Simulation summary

* Na$_{2}$GeOSe$_{2}$ in Cmc2$_{1}$: HSE06 computed least direct gap 3.15 eV, computed band gap with spin-orbit coupling 2.73 eV
* SrIr$_{3}$Cu$_{2}$ in P6/mmm: r²SCAN states at the Fermi level 0.67 per eV per atom
* NbNiCu in Immm: r²SCAN volume 13 Å³/atom
* Mg$_{2}$IrGe in P6$_{3}$/mmc: r²SCAN bulk modulus 112 GPa
* CsNaSiH$_{6}$ in P312: r²SCAN energy above hull 51 meV/atom, cohesive energy 2.43 eV/atom, density 2.18 g/cm³
* monoclinic Ag3PtCl2F6 in C2/m: r²SCAN net spin moment (with spin-orbit coupling) 0.00 μB per formula unit
* YMnCo4 in F-43m: r2SCAN + SOC spin magnetisation 1.38 T
* MnNi$_{2}$Rh$_{5}$ in I4/mmm: r²SCAN bulk modulus 224 GPa
* PtCu2Zn8 in Imm2: r²SCAN states at Fermi level with spin-orbit coupling 0.25 per eV per atom, cohesive energy with spin-orbit coupling 2.40 eV/atom
* Hf$_{3}$Mn$_{2}$Ga$_{4}$ in C2/m: r²SCAN states at the Fermi level per eV per atom of its element (Hf 5d) 0.61, states at the Fermi level per eV per atom of its element (Mn 3d) 0.61, states at the Fermi level per eV per atom of its element (Ga 4s) 0.018, states at the Fermi level per eV per atom of its element (Ga 4p) 0.17
* monoclinic Na2Pb2USe6 in C2/m: r2SCAN+rVV10 electrons per atom (filled shells, Se 4p) 4.5, band centre from the valence band top (filled shells, Se 4p) -1.78 eV
* CH$_{6}$GeI$_{3}$N$_{3}$ in P2$_{1}$/c: r2SCAN+rVV10 field gradient Vzz (Ge) 2.54 ×10²¹ V/m², field gradient's asymmetry (Ge) 0.28, quadrupole coupling size (Ge) 12.0 MHz, highest NQR line (Ge) 1.99 MHz, field gradient Vzz (C) 2.70 ×10²¹ V/m², field gradient's asymmetry (C) 0.02
* ZrMn$_{6}$Ga$_{6}$ in Imm2: r²SCAN field gradient Vzz (Zr) 3.75 ×10²¹ V/m², field gradient's asymmetry (Zr) 0.26, quadrupole coupling size (Zr) 16.0 MHz, highest NQR line (Zr) 4.73 MHz
* Na$_{2}$CrNpO$_{6}$ in P2$_{1}$/c: HSE06 computed band gap 1.8 eV
* Na$_{2}$AgYI$_{6}$ in R3: r2SCAN+rVV10 electrons per atom (filled shells, Ag 4d) 9.9, band centre from the valence band top (filled shells, Ag 4d) -2.39 eV, electrons per atom (filled shells, Y 4d) 1.7, electrons per atom (filled shells, I 5p) 5.5, band centre from the valence band top (filled shells, I 5p) -1.35 eV
* K$_{5}$BrCl$_{4}$ in C2/m: r2SCAN+rVV10 distance to the next valence band 0.09 eV
* YAu6Si2 in P4/mmm: r²SCAN mean Bader basin volume (Y) 15.3 Å³, mean Bader basin volume (Au) 19.9 Å³, mean Bader basin volume (Si) 14.0 Å³
* Ba$_{3}$GdTiS$_{6}$ in R$\bar{3}$c: r2SCAN+rVV10 magnetic moment 0.0 μB/atom
* Y3Mg3PdCuGa in P-6: r²SCAN formation energy -0.5 eV/atom
* Sr2Pt4GaAl3 in P-4m2: r²SCAN states at the Fermi level 0.46 per eV per atom
* Mn8O21 in P-1: HSE06 sizes of the largest moments within atomic spheres (Mn) 2.71 μB, sizes of the largest moments within atomic spheres (O) 0.16 μB
* ScBC in Immm: r²SCAN nearest neighbours (C–C) 1.59 Å, nearest neighbours (B–C) 1.68 Å, nearest neighbours (Sc–B) 2.47 Å
* InGa$_{3}$Se$_{4}$ in P6$_{3}$mc: r2SCAN+rVV10 shifted to the HSE06 gap computed onset above band gap 0.19 eV, onset of direct absorption at 10 per μm 3.40 eV, direct absorption at 589 nm 1.6 per μm, efficiency of an ideal solar cell 0.5 μm thick by direct absorption 23.5 %
* Tl2ZnGeTe4 in I-42m: r2SCAN+rVV10 electron density of states mass 0.60 m_e, effective density of conduction states at 300 K 1.2e+19 per cm³, distance to the next conduction band 0.85 eV, hole mass 0.48 m_e, hole density of states mass 0.80 m_e, effective density of valence states at 300 K 1.8e+19 per cm³